Calculated properties

At the r²SCAN+rVV10 level, CsNaTe<sub>3</sub> [Cmc2<sub>1</sub>] (no spin) shows a formation energy of -0.74 eV per atom. At the DFT (PBE) level, TaIr [Pm-3m] shows a formation energy of -0.28 eV per atom. According to G₀W₀@HSE06, Cs<sub>3</sub>Ag<sub>3</sub>Sb<sub>2</sub> [R-3m] (start: HSE06) has a minimum direct energy gap E<sub>g</sub> from HSE06-based G₀W₀ of 2.42 eV and an excess of the smallest direct quasiparticle bandgap over the fundamental one in one-shot GW from HSE06 of 0.23 eV. At the r²SCAN+U+rVV10 level, Ca<sub>2</sub>Mn<sub>2</sub>AsCl<sub>5</sub> [R-3m] shows a largest atomic magnetic moment of 4.51 Bohr magnetons, a saturation magnetisation μ_0M_s of 0.00 T and an energy of the lowest non-ferromagnetic order relative to the ferromagnetic state of -188 meV per magnetic atom. At the r²SCAN+U level, rutile VO<sub>2</sub> shows a mass density of 4.67 g cm⁻³ and a signed distance to the hull of all other phases (positive above) of -8 meV per atom. In the lab, it shows a density of 4.67 g/cm³ (rutile). At the r²SCAN+rVV10 level, HgIn2SeS3 [Ima2] shows a formation energy of -0.62 eV per atom. According to hybrid DFT (HSE06), KAsSe2 [Cc] has a theoretical minimum direct band gap of 2.61 eV. At the DFT (r2SCAN) level, Na<sub>2</sub>VTeO<sub>6</sub> [Ima2] shows a mass density of 4.16 g cm⁻³, a signed distance to the hull of all other phases (positive above) of 102 meV per atom and an energy of cohesion of 4.47 eV per atom.